Simulation summary

We ran r2SCAN on palladium telluride (Pd₃Te₈) (R3̄) (+2.4% strain applied along the [0001] axis) (remark: doubtful) and found that its longest Te bond length in the first coordination shell is 3.224 Å.

We ran HSE06 on Ga₂SeTe₂ (Imm2) (+0.75% strain applied along the [100] axis) and found that its longest Te bond length in the first coordination shell is 2.675 Å and its average transverse strain is -0.145 %.

We ran r²SCAN+D3(BJ) on HfTaTeSSe2 (C2/m) (+0.8% biaxial strain in the (010) plane) and found that its longest Te bond length in the first coordination shell is 2.834 Å and its ε_zz (z normal to the (010) plane) is -0.178 %.

When Rb2PbTe2 (Ibam) is calculated with HSE06, the longest Te bond length in the first coordination shell is 3.149 Å.

When Pb3SnTe4 (C2/m) (+1% biaxial strain in the (001) plane) is calculated with r2SCAN, the longest Te bond length in the first coordination shell is 3.294 Å and the ε_zz (z normal to the (001) plane) is -0.632 %.

When PbCd2STe2 (Imm2) is calculated with HSE06, the longest Te bond length in the first coordination shell is 3.118 Å.

When Pb₂Mg₆Se₄Te₃S (Fmm2) is calculated with HSE06, the longest Te bond length in the first coordination shell is 3.062 Å.

We ran HSE06 on BeMg2SeTe2 (Imm2) (+2.4% biaxial strain in the (010) plane) and found that its longest Te bond length in the first coordination shell is 2.443 Å and its ε_zz (z normal to the (010) plane) is -1.586 %.

We ran HSE06+D3 on indium gallium aluminum telluride (InGaAlTe₃) (Cm) (under biaxial strain of +0.8% in the (001) plane) and found that its longest Te bond length in the first coordination shell is 2.850 Å and its ε_zz (z normal to the (001) plane) is -0.260 %.

We ran r²SCAN+rVV10 on Ge₅Te₆ (R3̄m) (under biaxial strain of +2% in the (0001) plane) (remark: doubtful: two programs disagree under rev-vdW-DF2) and found that its longest Te bond length in the first coordination shell is 3.167 Å.

When Sn4Ge2Se3Te3 (P2/m) (at 2 GPa) is calculated with r2SCAN, the longest Te bond length in the first coordination shell is 3.134 Å and the volume change is -3.609 %.

When Hf₂S₂SeTe (Cm) (under 1 GPa pressure) is calculated with r²SCAN+D3(BJ), the longest Te bond length in the first coordination shell is 2.868 Å and the volume change is -3.242 %.

We ran HSE06 on Cu₄Ge₂TeSSe₄ (Cm) (under biaxial strain of -2% in the (010) plane) and found that its longest Te bond length in the first coordination shell is 2.617 Å and its ε_zz (z normal to the (010) plane) is 1.631 %.

When Cs4Li3AgTi2Te8 (C2) (-1% biaxial strain in the (001) plane) is calculated with r2SCAN, the longest Te bond length in the first coordination shell is 2.806 Å and the ε_zz (z normal to the (001) plane) is 0.924 %.

When Mo₃VSe₄Te₄ (Pm) (-3% strain applied along the [010] axis) is calculated with r²SCAN+rVV10, the longest Te bond length in the first coordination shell is 2.737 Å and the average transverse strain is 0.759 %.

We ran HSE06 on ordered Sc₂Te₀.₅Se₂.₅ (C2) (+3.6% strain applied along the [100] axis) and found that its longest Te bond length in the first coordination shell is 2.888 Å and its average transverse strain is -1.112 %.

We ran r²SCAN+D3(BJ) on HfZr2STe5 (Cm) (+1% biaxial strain in the (001) plane) and found that its longest Te bond length in the first coordination shell is 2.931 Å and its ε_zz (z normal to the (001) plane) is -0.723 %.

We ran r²SCAN+D3(BJ) on Sb₂STe₂ (Cm) (under 1.5 GPa pressure) and found that its longest Te bond length in the first coordination shell is 3.266 Å and its volume change is -5.751 %.

We ran r2SCAN on MoReS₂Te₂ (Imm2) (under biaxial strain of +1.6% in the (001) plane) and found that its longest Te bond length in the first coordination shell is 2.914 Å and its ε_zz (z normal to the (001) plane) is -1.986 %.

When ordered As₂Te₁.₅S₁.₅ (Cm) (under biaxial strain of +1.2% in the (001) plane) is calculated with HSE06+D3, the longest Te bond length in the first coordination shell is 3.055 Å and the ε_zz (z normal to the (001) plane) is -0.783 %.

When β-TeO₂ (Pbca) is calculated with HSE06+D3, the longest Te bond length in the first coordination shell is 2.123 Å.

When monoclinic NbTe₂ (C2/m) (under biaxial strain of +1.5% in the (010) plane) is calculated with r2SCAN, the longest Te bond length in the first coordination shell is 2.959 Å and the ε_zz (z normal to the (010) plane) is -0.647 %.

We ran r²SCAN+D3(BJ) on C8H6N2O2Te4 (P-1) (-3% biaxial strain in the (010) plane) and found that its longest Te bond length in the first coordination shell is 2.079 Å and its ε_zz (z normal to the (010) plane) is 1.476 %.

We ran r2SCAN on magnesium yttrium telluride (Mg₃YTe₄) (Cmmm) and found that its longest Te bond length in the first coordination shell is 3.090 Å.